First-principles data

When the fluorine–indium complex (F_O–In_Hf) in monoclinic hafnium(IV) oxide (oxygen site having 3 hafnium neighbours, mean distance 2.08 Å, excess of spin-up over spin-down worth 1 μB at charge -1 and 0 μB at charge -2) is calculated with HISS (remark: one charge is never the lowest (negative U); it has rearranged away from the named sites; from an extrapolated curve; such values missed their lab check), the Franck–Condon shift d_FC in charge state -2, from the geometry of charge state -1 is 1.88 eV.